1. amorphous InGaZnO<sub>4</sub> capped with amorphous HfO<sub>2</sub>, Ga atom (bonded to 4 O at 1.82 to 1.88 Å; 2.7 Å from the defect's centre; 5.8 Å into the amorphous InGaZnO4 from the other interface) at an O vacancy (charge +2; 6.5 Å into the amorphous InGaZnO4 from the interface) in a stack: HSE06 (remark: one small model of the interface) q<sub>IAO</sub>(Ga) in the ground state 1.13 e